DFT results

GGA-PBEsol predicts that the Si-terminated fluorite CoSi2(111) / about 10 Å of melt-quenched TaN / Si-terminated fluorite CoSi2(111) junction (energy minimum of 3 small configurations, bottom-up stacking, close-packed rows parallel, lead orientations aligned) (remark: the same calculation in r2SCAN missed its lab check; a learned potential made the glass) has a W<sub>sep</sub> (rigid) at the weakest rigid cut of 3.53 J/m^2, a relaxed separation work at the cut weakest under rigid separation of 2.94 J/m^2, a rigid work of separation (between the lower CoSi2 and the TaN) of 3.53 J/m² and a rigid work of separation (between the TaN and the upper CoSi2) of 4.46 J/m².
GGA-PBEsol gives the Si-terminated fluorite NiSi2(111) / about 10 Å of melt-quenched TiN / Si-terminated fluorite NiSi2(111) junction (energetically lowest of 3 small configurations, bottom layer first, close-packed directions parallel, twinned leads) (remark: the same calculation in r2SCAN missed its lab check; a learned potential made the glass) a W<sub>sep</sub> (rigid) at the weakest rigid cut of 2.58 J/m^2, a relaxed separation work at the cut weakest under rigid separation of 2.35 J/m^2, a rigid work of separation (between the lower NiSi2 and the TiN) of 2.86 J/m² and a rigid work of separation (between the TiN and the upper NiSi2) of 3.14 J/m².
r²SCAN predicts that a melt-quenched TaN film of about 10 Å thickness between two fcc Al(111) crystals (mean of 3 small samples, listed from the bottom up, close-packed rows parallel, the two leads twinned) (remark: this method missed its lab check; a learned potential made the glass; the film is partly ordered) has a W<sub>sep</sub> (rigid) at the weakest rigid cut of 1.78 J/m^2.
r²SCAN predicts that the CsCl-type RuAl(110) / about 10 Å of melt-quenched TiN / CsCl-type RuAl(110) junction (lowest-energy structure of 3 small-cell samples, stack written from bottom to top, close-packed directions parallel) (remark: this method missed its lab check; a learned potential made the glass) has a W<sub>sep</sub> (rigid) at the weakest rigid cut of 4.20 J/m^2, a relaxed separation work at the cut weakest under rigid separation of 2.68 J/m^2, a rigid work of separation (between the lower RuAl and the TiN) of 4.24 J/m² and a rigid work of separation (between the TiN and the upper RuAl) of 4.20 J/m².
r²SCAN gives a melt-quenched W<sub>2</sub>B film of about 10 Å thickness between two fcc Cu(111) crystals (energy minimum of 3 small configurations, bottom-up stacking, close-packed rows parallel, lead orientations aligned) (remark: this method missed its lab check; a learned potential made the glass; the film has reacted with the leads) a W<sub>sep</sub> (rigid) at the weakest rigid cut of 3.09 J/m^2, a relaxed separation work at the cut weakest under rigid separation of 3.04 J/m^2, a rigid-cut work of separation, lower Cu/W<sub>2</sub>B of 3.83 J/m^2 and a rigid-cut work of separation, W<sub>2</sub>B/upper Cu of 3.56 J/m^2.
RPBE gives the CsCl-type NiAl(110) / about 5 Å of melt-quenched TaN / CsCl-type NiAl(110) junction (the lowest in energy of 3 small samples, listed from the bottom up, close-packed rows parallel) (remark: the same calculation in r2SCAN missed its lab check; a learned potential made the glass; the film has reacted with the leads) a W<sub>sep</sub> (rigid) at the weakest rigid cut of 2.25 J/m^2, a relaxed separation work at the cut weakest under rigid separation of 1.50 J/m^2, a rigid work of separation (between the lower NiAl and the TaN) of 2.25 J/m² and a rigid work of separation (between the TaN and the upper NiAl) of 2.68 J/m².
r²SCAN predicts that a melt-quenched TaN film of about 15 Å thickness between two fcc Cu(111) crystals (mean of 3 small samples, listed from the bottom up, close-packed rows parallel, the two leads aligned) (remark: this method missed its lab check; a learned potential made the glass) has a W<sub>sep</sub> (rigid) at the weakest rigid cut of 2.66 J/m^2 and a relaxed separation work at the cut weakest under rigid separation of 2.26 J/m^2.
RPBE predicts that a melt-quenched W<sub>2</sub>C film of about 10 Å thickness between two fcc Rh(111) crystals (energy minimum of 3 small configurations, bottom-up stacking, close-packed rows parallel, lead orientations aligned) (remark: the same calculation in r2SCAN missed its lab check; a learned potential made the glass) has a W<sub>sep</sub> (rigid) at the weakest rigid cut of 2.94 J/m^2, a relaxed separation work at the cut weakest under rigid separation of 2.41 J/m^2, a rigid-cut work of separation, lower Rh/W<sub>2</sub>C of 4.75 J/m^2 and a rigid-cut work of separation, W<sub>2</sub>C/upper Rh of 4.55 J/m^2.
RPBE gives the hcp Ru(0001) / about 20 Å of melt-quenched TaN / hcp Ru(0001) junction (lowest-energy structure of 3 small-cell samples, stack written from bottom to top, close-packed directions parallel) (remark: the same calculation in r2SCAN missed its lab check; a learned potential made the glass) a W<sub>sep</sub> (rigid) at the weakest rigid cut of 3.29 J/m^2, a relaxed separation work at the cut weakest under rigid separation of 1.24 J/m^2, a rigid-cut work of separation, lower Ru/TaN of 3.94 J/m^2 and a rigid-cut work of separation, TaN/upper Ru of 4.24 J/m^2.
PBEsol on rescaled r²SCAN geometries predicts that mode I cleavage on (01-12) in bismuth in #166 (A7 structure, cleaved between atomic layers separated by 3.07 Å) (remark: not checked against measurements) has a sum of the unrelaxed surface energies of the two cleavage faces (γ<sub>1</sub> + γ<sub>2</sub>) of 0.908 J/m^2 and a critical stress σ<sub>c</sub> for rigid cleavage, estimated at the r²SCAN peak-stress opening of 6.71 GPa.
r²SCAN gives the bcc Mo(110) / about 10 Å of melt-quenched W5Si3 / bcc Mo(110) junction (mean of 3 small samples, listed from the bottom up, close-packed rows parallel) (remark: this method missed its lab check; a learned potential made the glass; the film is partly ordered; it has moments that may be an artifact) a W<sub>sep</sub> (rigid) at the weakest rigid cut of 5.01 J/m^2 and a relaxed separation work at the cut weakest under rigid separation of 4.11 J/m^2.
RPBE predicts that a melt-quenched W<sub>2</sub>N film of about 10 Å thickness between two fcc Cu(111) crystals (energetically lowest of 3 small configurations, bottom layer first, close-packed directions parallel, twinned leads) (remark: the same calculation in r2SCAN missed its lab check; a learned potential made the glass) has a W<sub>sep</sub> (rigid) at the weakest rigid cut of 2.22 J/m^2, a relaxed separation work at the cut weakest under rigid separation of 2.16 J/m^2, a rigid-cut work of separation, lower Cu/W<sub>2</sub>N of 2.59 J/m^2 and a rigid-cut work of separation, W<sub>2</sub>N/upper Cu of 2.63 J/m^2.